Computed values

Zintl phase sodium thallide(001) surface, 9.6 Å slab by DFT (PBEsol) (remark: doubtful: it includes the strain energy of another functional's geometry) => surface energy σ 0.44 J/m^2
NiCoSi₄(101) surface (P4/mmm), 6.2 Å slab by DFT (PBEsol) => surface energy σ 1.49 J/m^2
WMo (Imma), (010) surface, 6.7 Å film by DFT (PBEsol) => average DOS within approximately ±0.2 eV of the Fermi level 0.833 states/eV per atom
orthorhombic dimolybdenum carbide, tungsten incorporated on the molybdenum sublattice, with 6.25% tungsten by DFT (LDA) => lattice parameter a 4.687 angstrom, lattice parameter b 5.973 angstrom, lattice parameter c 5.149 angstrom, avg. dopant–NN distance (3 neighbors) 2.086 angstrom, ΔV/V (per-atom volumes) 0.047 %